First-principles data

formula	space group	case	theory	remark	result
LaO4W	#65	-	HSE06	-	volume 14.3 Å³/atom
C2Nb3Si2V	#6	-	r2SCAN	-	formation energy -0.54 eV/atom
BaMgBiF	P4/nmm	+2% biaxial strain in the (001) plane	r2SCAN	-	static dielectric constant 16.6
KVBrCl5	Imm2	-	vdW-DF3-opt1	doubtful: the cell and its end members may not have kept one structure	energy of mixing from KVCl6 and KVBr6 in the F-43m structure -2.590 meV/atom
CsY2TlSe4	P-6m2	+1% uniaxial strain along [0001]	PBEsol	-	static dielectric constant 15.9
Cd2Mg3Te6Zn	#1	-	PBEsol	-	bulk modulus 40 GPa
Bi2S2Te	#12	uniaxially strained by -0.75% along [100]	rev-vdW-DF2	-	lowest optical phonon at the zone centre (negative if imaginary) 46.58 cm⁻¹
Nb3Ta8Zr	#12	-	PBEsol	-	bulk modulus 186 GPa